[rVV10] SnGeS4 in P-3m1 (remark: doubtful): hole effective mass (harmonic mean over directions) = 0.782 m_0